Computed values

With r2SCAN meta-GGA, we obtain for SnBaSSe (#25) a hole conductivity effective mass (directional harmonic mean) of 0.192 m0.
Calculations on In6PSb5 (#21) (shear strain of +2.25% between the [100] and [010] directions) with DFT (PBEsol) (remark: without LO-TO splitting) yield a highest phonon wavenumber at q = 0 (without LO–TO splitting) of 285 cm^-1.
With r2SCAN meta-GGA, we obtain for CsK3Pb4O6 (R3) a hole conductivity effective mass (directional harmonic mean) of 0.361 m0, a maximum zone-centre vibrational frequency of the computational cell of 578.3 cm^-1 and an energy relative to the composition-weighted average of K2Pb2O3 and Cs2Pb2O3 in their I213 forms of 14.97 meV atom⁻¹.
Calculations on ordered Na0.5Li0.5BeBi (#164) with PET-OMat-S (machine-learned potential) (remark: doubtful: the cell is unstable against strain in DFT) yield a c11 of 80.88 GPa, a c12 of 28.63 GPa, a c13 of 14.34 GPa, a c33 of 36.06 GPa and a c44 of -3.37 GPa.